| crystal | space group | system | method | result |
|---|---|---|---|---|
| YSeH | P6_3/mmc | - | DD-RSH-CAM | calculated E_g 2.8 eV |
| Cu2ZrTe3 | C2/m | at 6 gigapascals | HSE06 hybrid DFT | V/N 23 Å³/atom |